First-principles data

Q: What does rev-vdW-DF2 on r²SCAN+rVV10 geometries give for the reaction Si-C + H2 → Si-H + H-C of one molecule with one Si-C bond in amorphous Si40O40N18C10H14 cell representing SiOCN with 11 at.% H (site selected for a low-lying product state, Si–C distance 1.98 Å, first shell of 3 O and 1 C for the attacked Si, 2 H and 2 Si for the leaving C, Si–C–neighbor angles 101°, 102°, 140°) (remark: not checked against measurements; the glass is a bond-switching model)?
A: The energy of the pre-reaction complex relative to the gas-phase molecule and the bare glass is -0.17 eV.